Simulation summary

* a-InGaZnO4 (low density, 5.24 g/cc), O atom (bonded to 1 In, 1 Ga and 1 Zn at 1.86 to 2.15 Å), defect-free quenched configuration #7: r²SCAN (remark: such values missed their lab check; a learned potential made the glass) nuclear quadrupole coupling constant C_Q of ¹⁷O 3.36 MHz, EFG asymmetry parameter η 0.87